First-principles data

- TaNbV₂O₁₀ (Amm2), +3% equibiaxial strain in (001): HSE06 calculated band gap 2.93 eV